{"compound": "ordered In₀.₅Al₀.₅P", "space_group": "#115", "system": "Sr on the In site", "method": "HSE", "remark": "a charge may not be stable; not checked against measurements", "(0/+2) defect level above the top of the valence band [eV]": 0.23, "(0/+2) defect level below the bottom of the conduction band [eV]": 2.03}
{"compound": "amorphous Ga-Zn-O with Ga:Zn = 1:1", "system": "O atom (bonded to 2 Ga and 1 Zn; 3.11 Å from the defect) at interstitial H (charge +1; as a hydroxyl; nearest metals Zn at 2.4 Å, Zn at 2.4 Å, Zn at 2.6 Å, Ga at 2.7 Å and Zn at 2.7 Å)", "method": "HSE06 on r2SCAN geometries", "remark": "such values missed their lab check; a learned potential made the glass; includes a lasting rearrangement of the glass; the sign means little, as η is near 1", "¹⁷O quadrupolar coupling constant C_Q [MHz]": 5.65}
{"compound": "adsorbate-free AlN(10-10)", "system": "ordered monolayer of the phosphonic acid C11H23O3P (R-PO(OH)2 → RPO3H* + H*, R = undec-10-enyl, H* on a surface anion)", "method": "rev-vdW-DF2", "remark": "this kind of calculation missed its lab check; at one density or more, protons moved, so the layer isn't quite the equation's product; at one density or more, the molecules pull a cation off the surface, and may etch it", "grafting density σ with minimum energy per molecule (σ = 2.59, 3.24 or 4.32) [molecules/nm²]": 3.24}
{"compound": "free-standing (001) slab of antipolar orthorhombic (Pbca) HfO₂ with 6 cation layers", "system": "indices referred to a 10.0 × 5.2 × 5.0 Å cell, clean surfaces, 2 Y substituting for Hf and 1 O vacancy per 52 Å² surface cell, dopants in the second cation layer from the surface", "method": "r2SCAN+rVV10", "remark": "not checked against measurements; includes a lasting rearrangement of the host; includes a move of the O vacancy to the surface; the k-mesh can miss a band edge", "depth of the valence band maximum below the vacuum level of the face near the dopants [eV]": 6.56, "far-side ionization potential (IP) [eV]": 7.09, "dopant-side electron affinity [eV]": 2.79, "E_vac − E_CBM at the far surface [eV]": 3.32, "computed Eg (counting any surface states) [eV]": 3.77}
{"compound": "(-111)-oriented monoclinic HfO₂ after surface hydroxylation (2.3 × 10¹⁴ terminal and 2.3 × 10¹⁴ bridging OH groups/cm²)", "system": "F atom (bonded to Hf of the surface) of intact adsorbed SF4, adsorbate coverage of 0.76 per nm²", "method": "r2SCAN ΔSCF on r2SCAN+rVV10 geometries", "remark": "not checked against measurements; partly dissociated, with a bond stretched by over 18%; at best metastable, as a reacted form is lower", "F 1s BE relative to that of F bound to S in SF₄ vapor (1.66 Å from the adjacent heavy atom) [eV]": -3.36, "initial-state part of the F 1s shift (relative to F bonded to S in gaseous SF4, 1.66 Å from its heavy neighbour) [eV]": -1.40, "final-state (screening) part of the F 1s shift (relative to F bonded to S in gaseous SF4, 1.66 Å from its heavy neighbour) [eV]": -1.96}
{"compound": "Ta2N", "space_group": "P-31m", "system": "interstitial He, another low site, He next to 4 Ta and 1 N, 1.72 Å from the nearest ideal Ta site", "method": "r²SCAN", "smallest ħω of the three localized He modes in a rigid host lattice [meV]": 44, "He vibrational energy ħω (middle of three modes, frozen host lattice) [meV]": 79, "vibrational quantum hν of He in a rigid host (stiffest of three modes) [meV]": 83}
{"compound": "reaction Al(Cp)* → Al* + (Cp)* on Al/Cu-terminated η2-CuAl(001) (axes b < c < a)", "method": "RPBE//rev-vdW-DF2", "remark": "only an estimate, as no saddle converged", "activation energy from the adsorbed reactant [eV]": 0.43, "ETS − E(gas-phase reactant) [eV]": -0.38}
{"compound": "bulk GaAs (F-43m) in which Hg substitutes for 6.25% of the Ga (N_Hg = 1.4×10²¹ cm⁻³)", "system": "regularly spaced neutral dopants, constrained to the pristine r2SCAN cell, no SO coupling", "method": "TASK on r2SCAN geometries", "remark": "not checked against measurements", "retained spectral weight (unfolded band, Fermi surface) [%]": 68, "proportion of the band's wavefunction weight on Hg sites at E = EF [%]": 8.7, "band weight on replaced host atom (undoped, at FS) [%]": 1.7}
{"compound": "bare InN(10-10) surface", "system": "reaction SiH4(g) → SiH3* + H* (dissociative adsorption; SiH3 goes to the In atom and H to the N atom) at two top atoms that face each other across a trough (bare In and bare N), A = 1.61 nm² per surface cell", "method": "transition-state theory on r2SCAN+rVV10", "remark": "this method missed its lab check on barriers; a lower path may exist", "log10 of the gas-surface reaction rate in s⁻¹ per free site at a reactant gas pressure of 1 Torr and 400 °C": 3.4, "log10 of the gas-surface reaction rate in s⁻¹ per free site at a reactant gas pressure of 1 Torr and 550 °C": 3.4, "log10 of the gas-surface reaction rate in s⁻¹ per free site at a reactant gas pressure of 1 Torr and 700 °C": 3.5, "log10[k(400 °C)/s⁻¹], starting from the adsorbed state": 9.7, "log10[k(550 °C)/s⁻¹], starting from the adsorbed state": 10.2, "log10[k(700 °C)/s⁻¹], starting from the adsorbed state": 10.5}
{"compound": "amorphous In-Ga oxide (In:Ga = 1:1)", "system": "Ga atom (bonded to 5 O; 3.27 Å from the defect) at an O vacancy (charge +2; the missing O was bonded to 3 In and 1 Ga; nearest metals In at 2.0 Å, In at 2.1 Å, Ga at 2.3 Å, In at 2.5 Å and Ga at 3.3 Å)", "method": "r²SCAN", "remark": "not checked against measurements; a learned potential made the glass; without the cell's charged background, about 0.2 eV higher per unit of positive charge; with the core hole its sign may differ", "ΔEB(Ga 1s, initial state) with respect to the pristine-film Ga average [eV]": -0.24, "ΔEB(Ga 1s, initial state) with respect to the same site in the defect-free cell [eV]": 0.17}
{"compound": "amorphous In-Zn-O with In:Zn = 1:3", "system": "Zn atom (bonded to 3 O; to 4 O without the defect; 2.25 Å from the defect) at an O vacancy with one H 3.4 Å away (charge -1; as H on metal; the missing O was bonded to 3 In and 1 Zn; the metals nearest to the vacant site are In at 1.7 Å, Zn at 2.0 Å, Zn at 2.2 Å, Zn at 2.7 Å and Zn at 3.0 Å)", "method": "LAK on r2SCAN geometries", "remark": "such values missed their lab check; a learned potential made the glass; it may ionize in a larger cell; metals trap two of the electrons, and in HSE06 such forms are almost never as stable as charge +1", "⁶⁷Zn quadrupolar coupling constant C_Q [MHz]": 47.0}
{"compound": "amorphous SiO₂ surface model (OH coverage = 4.1 nm⁻²)", "system": "band of the Si-O stretch of OH bonded to Si (mixed with the motion of the slab's own bonds; 4 modes per cell) at the reacting site before the step O-H* + SiMe3(NC4H8) → O-SiMe2(NC4H8)* + CH4, in-plane cell area of 1.5 nm²", "method": "GGA-PBEsol", "remark": "not checked against measurements; one small patch, and a learned potential made the glass; rough, from few k-points", "IR intensity per cell summed over both in-plane directions [km/mol]": 410}
{"compound": "wurtzite zinc monoxide", "system": "Re on the Zn site, charge +2, spin 3/2, about Cs symmetry, nucleus: Re with 5 O at 1.92 to 2.09 Å, part of the defect and with the most spin", "method": "r2SCAN on HSE06 geometries", "remark": "transition-metal guests' couplings missed their lab check; the orbital term is left out, and may be large", "anisotropic ¹⁸⁷Re hyperfine constant b (A∥ = a + 2b) [MHz]": -19.6}
{"compound": "TiN (titanium(III) nitride)", "space_group": "#225", "system": "vacancy-assisted Ca migration, substitutional on the Ti site, paired with V_Ti", "method": "RPBE on r2SCAN geometries", "remark": "the same calculation in r2SCAN missed its lab check", "Q at fixed vacancy concentration [eV]": 3.33}
{"compound": "4H-carborundum", "system": "pair made of vanadium on the Si site and a C-site vacancy, 4H polytype, charge -2, spin 1/2, on the hexagonal site of C and the quasi-cubic site of Si, about Cs symmetry, nucleus: Si with 4 C at 1.85 to 1.90 Å, 2.99 Å from the atom with the most spin, mean of 2 alike", "method": "HSE", "remark": "the isotropic part lacks core polarization", "eigenvalue of A(²⁹Si) closest to zero [MHz]": -20.1, "²⁹Si hyperfine parameter A2 (principal values ordered by magnitude) [MHz]": -20.6, "largest-magnitude principal value of the ²⁹Si hyperfine tensor [MHz]": -23.1}
{"compound": "gaseous BMe2(CH2SiMe3)", "system": "name: dimethyl(trimethylsilylmethyl)borane", "method": "ωB97X-D3(BJ)", "shortest B–C bond length (central atom to ligand) [Å]": 1.555, "longest centre–ligand distance r_max(B–C) [Å]": 1.581, "smallest carbon–boron–carbon angle [degrees]": 119, "largest ∠C–B–C [degrees]": 121}